{"formula": "CaNb11Au4", "sg": "C2", "case": "middle pair", "xc": "r²SCAN", "N(E) within ~0.4 eV of E_F [states/eV per atom]": 0.956, "energy of the pair relative to the two isolated defects [eV]": -0.114}
{"formula": "CoCu5 intermetallic", "sg": "Pm", "xc": "DFT-LDA", "N(E) within ~0.4 eV of E_F [states/eV per atom]": 0.675, "spin polarisation near the Fermi level [%]": -43.23, "maximum atom-resolved spin moment [Bohr magnetons]": 1.300}
{"formula": "cobalt nickel indium antimonide CoNiInSb", "sg": "Pmma", "xc": "HSE", "N(E) within ~0.4 eV of E_F [states/eV per atom]": 0.334, "spin polarisation near the Fermi level [%]": 0.52, "maximum atom-resolved spin moment [Bohr magnetons]": 1.598}
{"formula": "Pt2Co5Al7 intermetallic", "sg": "P2/m", "xc": "BEEF-vdW", "N(E) within ~0.4 eV of E_F [states/eV per atom]": 0.418, "spin polarisation near the Fermi level [%]": 28.66, "maximum atom-resolved spin moment [Bohr magnetons]": 0.700}